Compound; Symmetry; System; Functional; Remark; Result; observed
Ca4GeSe5; I4; -; PBEsol; doubtful; conduction-band effective mass 0.41 m_0; -
monoclinic HfPtSSe3; #6; -; HSE06+D3(BJ); -; enthalpy of formation -0.97 eV atom⁻¹; -
monoclinic SrCa4CdS6; #12; at the lattice parameters of SrCa4CdSe6; HSE06; without LO-TO splitting; ω_max(Γ) 235 1/cm; -
Y2PtGe; Amm2; -; PBEsol; -; "mean density of states in a window of roughly ±0.2 eV centred on EF 0.533 states/eV per atom; avg. Fermi velocity vF 3.642 10⁵ m/s; modulus of rigidity (Hill average) 42.72 GPa; Hill-averaged Young's modulus 112.0 GPa; Poisson's ratio (Voigt–Reuss–Hill average) 0.311; polycrystalline longitudinal elastic wave velocity vl 4.303 km s⁻¹"; -
orthorhombic CaNiZn; #74; -; PBEsol; -; enthalpy of formation -0.22 eV atom⁻¹; -
trigonal RbKZn2P2; #164; -; PBEsol; -; calculated minimum direct band gap 0.808 eV; -
tetragonal Au2InBi2Sb; #115; -; PET-MAD-S 1.6 (machine-learned potential); -; highest zone-center phonon frequency of the computed cell 113.2 1/cm; -
hexagonal cadmium monosulfide; -; [1-100] axis strained uniaxially by -1.5%; HSE06; -; "calculated minimum direct band gap 2.144 eV; strain energy Es 0.954 meV atom⁻¹; longitudinal stress in uniaxial tension (+) or compression (−) -0.773 GPa"; unstrained CdS (P63mc): band gap 2.4 eV (bulk)
full-Heusler NbFe2Al; -; under biaxial strain of +1% in the (110) plane; HSE06; -; volume per atom 12.7 Å3/atom; -
Mg5S2Te3; I-4m2; +3.6% shear strain between [110] and [001]; HSE12; -; calculated energy gap 3.38 eV; -
cubic CdSc3N; #221; -; PET-OMat-S (machine-learned potential); -; volume per atom 17.9 Å3/atom; -
orthorhombic sodium tetrathioarsenate (Na3AsS4); #31; -; PBEsol; -; static k value 6.0; -
TiIrRhGa; F-43m; -; MS0; -; "mean density of states in a window of roughly ±0.2 eV centred on EF 0.953 states/eV per atom; avg. Fermi velocity vF 2.286 10⁵ m/s"; -
orthorhombic LiInMn2Sn2; #74; -; MACE-MPA-0 (machine-learned potential); -; enthalpy of formation 0.03 eV atom⁻¹; -
BaCuSn2; R-3m; -; HSE06; without LO-TO splitting; ω_max(Γ) 161 1/cm; -
orthorhombic SnHf2SiO8; #71; -; PBEsol; -; conduction-band effective mass 0.39 m_0; -
orthorhombic copper antimony diselenide (CuSbSe2); #62; at the lattice parameters of CuSbS2; HSE06; -; calculated minimum direct band gap 1.684 eV; -
rhombohedral CsBaSrO6I; #146; -; PBEsol; doubtful; hole conductivity effective mass (directional harmonic mean) 3.183 m_0; -
monoclinic ordered TaGe0.5Si1.5; #8; -; MACE-MPA-0 (machine-learned potential); -; enthalpy of formation -0.34 eV atom⁻¹; -
monoclinic Cu2HgSiSeS3; #8; -; PBEsol; -; enthalpy of formation -0.40 eV atom⁻¹; -
PdAg7; Fm-3m; on the lattice of PdZn7; PBEsol; -; bulk resistivity at room temperature 1.2 μΩ cm; -
monoclinic PtSnSeS2; #12; -; r2SCAN+rVV10; without LO-TO splitting; ω_max(Γ) 379 1/cm; -
hexagonal TiMo3N4; #187; -; PET-OMAD-S (machine-learned potential); -; minimum optical phonon frequency ω_min at the Γ point (imaginary modes negative) 120.2 1/cm; -
cubic HfNH; #216; -; PBEsol+U; -; volume per atom 10.0 Å3/atom; -
monoclinic CsLiSnBr4Cl2; #5; -; r2SCAN+D3(BJ); -; volume per atom 34.9 Å3/atom; -
ZnGa2GeN4; I-42m; +4.5% biaxial strain in the (001) plane, other dimensions held; PBEsol; -; "strain energy Es 52.08 meV atom⁻¹; average of the two in-plane principal stresses (tension taken as positive) 15.03 GPa"; -
trigonal K6OTe2; #164; -; PBEsol; -; volume per atom 31.9 Å3/atom; -
hexagonal Os2N; #194; -; r2SCAN; -; mean density of states in a window of roughly ±0.2 eV centred on EF 0.643 states/eV per atom; -
monoclinic PdNb2S4Se2; #12; [010] axis strained uniaxially by +1%; rVV10; without LO-TO splitting; ω_max(Γ) 355 1/cm; -
MAX-phase Zr2InN; -; [0001] axis strained uniaxially by +0.75%; PBEsol; -; minimum optical phonon frequency ω_min at the Γ point (imaginary modes negative) 64.82 1/cm; -
trigonal Ir4S3OCl4; #156; -; r2SCAN+D3(BJ); -; "hole conductivity effective mass (directional harmonic mean) 1.576 m_0; highest zone-center phonon frequency of the computed cell 506.9 1/cm"; -
monoclinic SnPtS2TeSe; #12; -; HSE06+D3(BJ); -; calculated energy gap 1.02 eV; -